* Sc-Pd compound Sc₃Pd (space group Cmcm, orthorhombic): DFT-r2SCAN formation energy -0.5 eV/atom
* rubidium neptunium plutonium bromide (Rb₂NpPuBr₈) (space group P1̄, triclinic): r2SCAN+rVV10 energy above hull 80 meV/atom, cohesive energy 3.77 eV/atom, density 4.72 g/cm³, formation energy with spin-orbit coupling -1.890 eV/atom
* C₅H₁₀Cl₂O₂ (space group Cc, monoclinic): r2SCAN+rVV10 shifted to the HSE06 gap refractive index at long wavelengths 1.61, electronic permittivity 2.59, refractive index at 589 nm 1.62, birefringence at long wavelengths 0.062, birefringence at 589 nm 0.065, Abbe number 68
* Mg-Co-Sn compound Mg₁₄CoSn (space group P6̄m2, hexagonal): DFT-r2SCAN states at the Fermi level 0.36 per eV per atom
* Ti-Cr-Ni compound TiCr₂Ni₉ (space group P4/mmm, tetragonal): DFT-r2SCAN magnetisation 0.40 T, spin polarisation at Fermi level 82 %
* C₃H₈Cl₅N₂NaO₂Os (space group P1̄, triclinic): r2SCAN+rVV10 shifted to the HSE06 gap calculated onset above band gap 0.62 eV, onset of direct absorption at 10 per μm 2.66 eV, direct absorption at 589 nm 0.00 per μm, efficiency of an ideal solar cell 0.5 μm thick by direct absorption 9.8 %
* NaPbNpCl6 (space group P-31c): DFT-HSE06 calculated band gap 3.7 eV
* zinc tin selenide (ZnSn₂Se₄) (space group C2, monoclinic): r2SCAN+rVV10 electrons per atom (filled shells, Zn 3d) 10, band centre from the valence band top (filled shells, Zn 3d) -7.27 eV, electrons per atom (filled shells, Sn 5s) 1.6, band centre from the valence band top (filled shells, Sn 5s) -7.24 eV, electrons per atom (filled shells, Sn 5p) 1.9, electrons per atom (filled shells, Se 4p) 4.6
* Sr₂Ge₃Si (space group Fmmm, orthorhombic): DFT-r2SCAN mean Bader basin volume (Sr) 20.1 Å³, mean Bader basin volume (Ge) 28.7 Å³, mean Bader basin volume (Si) 25.6 Å³
* magnesium nickel oxide (MgNi₂O₄) (space group Cm, monoclinic): r2SCAN+U mean Bader basin volume (Mg) 4.8 Å³, mean Bader basin volume (Ni) 8.1 Å³, mean Bader basin volume (O) 12.0 Å³
* thallium copper gallium bromide (TlCuGa₂Br₈) (space group P3̄, trigonal): r2SCAN+rVV10 shifted to the HSE06 gap refractive index at long wavelengths 2.00, electronic permittivity 3.98, refractive index at 589 nm 2.06, birefringence at long wavelengths 0.012, birefringence at 589 nm 0.014, Abbe number 22
* lutetium iridium germanide (LuIrGe) (space group Pnma, orthorhombic): DFT-r2SCAN mean Bader charge (Lu) 1.68 e, mean Bader charge (Ir) -1.47 e, mean Bader charge (Ge) -0.21 e
* AgGaP2S6 (space group Pbca): r2SCAN+rVV10 field gradient Vzz (Ag) -6.38 ×10²¹ V/m², field gradient's asymmetry (Ag) 0.83, field gradient Vzz (Ga) -3.38 ×10²¹ V/m², field gradient's asymmetry (Ga) 0.63, quadrupole coupling size (Ga) 14.0 MHz, highest NQR line (Ga) 7.44 MHz
* titanium nickel antimonide (TiNi₅Sb) (space group P4/mmm, tetragonal): DFT-r2SCAN permittivity at 633 nm (ε1) -14, permittivity at 633 nm (ε2) 31
* NaLiNbCl6 (space group P-31c): r2SCAN+rVV10 nearest neighbours (Nb–Cl) 2.42 Å, nearest neighbours (Li–Cl) 2.53 Å, nearest neighbours (Na–Cl) 2.77 Å
* sodium bismuth vanadium oxide (Na₃BiV₂O₈) (space group P2₁/c, monoclinic): DFT-r2SCAN mean Bader charge (Na) 0.89 e, mean Bader charge (Bi) 2.07 e, mean Bader charge (V) 2.24 e, mean Bader charge (O) -1.15 e